r2SCAN+U run on cubic NiO2 (space group Pa-3) finished: enthalpy of formation = -0.81 eV/atom